Q: What does DFT-r2SCAN give for Zn2AgY3(110) surface [P4/mmm] (film 5.0 angstroms in thickness)?
A: The workfunction is 3.28 eV.

Task: estimate the DFT-r2SCAN result for the (110) surface of Y5RhAu4 [P4/mmm] (7.5 Å film).
Answer: workfunction 3.33 eV

Task: estimate the DFT-r2SCAN result for BiMg8(100) surface [I4/mmm] (film 9.7 angstroms in thickness).
Answer: workfunction 3.57 eV

Task: estimate the DFT-HSE06 result for CuZrHfSi4(001) surface [Cmcm] (film 3.7 angstroms in thickness).
Answer: workfunction 4.37 eV

Task: estimate the DFT-PBEsol result for Al5Pd4Co(110) surface [P4/mmm] (film 4.2 angstroms in thickness).
Answer: workfunction 4.87 eV

Q: What does BLYP give for PdY2Ge(110) surface [P21/m] (film 10.0 angstroms in thickness)?
A: The workfunction is 3.97 eV.

Task: estimate the BLYP result for the (111) surface of NiCd3 [Pm-3m] (4.7 Å film).
Answer: workfunction 3.46 eV

Q: What does DFT-HSE06 give for SnIn6(11-20) surface [R-3] (film 14.0 angstroms in thickness)?
A: The workfunction is 3.92 eV.